Mo2ReSnS8 in Imm2; rVV10; N(E) within ~0.4 eV of E<sub>F</sub>: 0.140 states/eV per atom
TaC in I4/mmm, neutral Va<sub>C</sub> center, biaxial ε<sub>∥</sub> = -1.6% on (001), 32 atoms/cell; PBEsol; N(E) within ~0.4 eV of E<sub>F</sub>: 0.312 states/eV per atom